Compound & Symmetry & System & lab value & Theory & Remark & Result \\
\hline
orthorhombic ZrSnSSe$_3$ & #31 & nanosheet, 1 monolayer & - & TASK & - & ionization potential 6.3 eV \\
La2Ir2Al2Ga & C2/m & - & - & PET-OMAD-S (machine-learned potential) & - & volume 20 Å³/atom \\
hexagonal Zr$_5$Pb$_3$ & #193 & neutral H at an interstitial site, 32-atom cell, Pb-rich growth conditions & - & PET-OMAD-S (machine-learned potential) & - & formation energy -0.7 eV \\
zinc silicate-II & - & As substitutional on Zn, 1 of 8 replaced & undoped Zn2SiO4 (willemite, R-3): band gap = 5.4 eV & SOGGA & - & theoretical widest gap near the Fermi level 1.783 eV; theoretical gap between filled and empty levels 0.511 eV \\
PbSnSTe & P21/m & - & - & DFT-PBEsol & - & volume 28 Å³/atom \\
MgCd4Hg3S8 & P3m1 & Zn substituting for Hg (site 3 of 3), 1 in 9 & - & DFT-r2SCAN & - & lattice constant a 4.141 Å; lattice constant c 26.94 Å; mean distance from the doped site to its 4 nearest neighbours 2.361 Å; change in volume per atom -1.189 % \\
6R-TaS2 & R3m & - & - & DFT-HSE06 & - & density of states within about 0.4 eV of the Fermi level 0.429 states/eV per atom \\
tetragonal Co$_4$Cu & #139 & neutral vacant Cu site, 25-site supercell & - & DFT-HSE06 & doubtful: the cells may be in different spin or electronic states, so their differences needn't come from the stated change & density of states within about 0.4 eV of the Fermi level 0.306 states/eV per atom; spin polarisation near the Fermi level -36.01 %; net spin moment of the cell 38.15 μB; largest spin moment on one atom 2.104 μB \\
orthorhombic Y$_3$Sn$_4$ & #63 & - & - & DFT-PBEsol & - & density of states within about 0.4 eV of the Fermi level 0.401 states/eV per atom \\
AgTaO3 & P4/mbm & - & - & DFT-PBEsol & - & formation energy -2.0 eV/atom \\
monoclinic CaV$_3$O$_8$ & #12 & (110) surface, 4.7 Å thick layer & - & DFT-r2SCAN & - & magnetic moment 0.1 μB/atom \\
tetragonal ScCuOS & #129 & (100) surface, 3.6 Å thick layer & - & DFT-r2SCAN & - & theoretical smallest direct gap 1.458 eV \\
tetragonal FeCoPd$_2$P$_2$ & #115 & Cl substitutional on P, 1 of 8 replaced & - & DFT-r2SCAN & - & lattice constant a 3.615 Å; lattice constant c 5.825 Å; mean distance from the doped site to its 5 nearest neighbours 2.255 Å; change in volume per atom 1.347 % \\
monoclinic ZrTi$_4$Pt$_3$Si$_8$ & #6 & Co substitutional on Pt (site 2 of 3), 1 of 6 replaced & - & DFT-HSE06 & - & substitution energy 1.1 eV \\
hexagonal Ta$_3$W$_4$N$_7$ & #187 & C substitutional on N (site 4 of 4), doped with 4.76% carbon & - & r²SCAN+SOC & - & density of states within about 0.4 eV of the Fermi level 0.381 states/eV per atom \\
L12 Pd3Sn & Pm-3m & Lu substituting for Sn, 25% Lu & - & DFT-r2SCAN & - & lattice constant a 4.014 Å; mean distance from the doped site to its 12 nearest neighbours 2.852 Å; change in volume per atom 1.014 % \\